Calculated properties

With r²SCAN, we obtain for BiZnF6 in P-31c a bulk modulus of 26 GPa.

With r²SCAN, we obtain for Ag$_3$PdF$_7$ in Cm a bulk modulus of 51 GPa.